* lithium cadmium gallium telluride (LiCd2GaTe4) (space group I-42m, tetragonal): r2SCAN cell volume per atom 32.7 Å³ per atom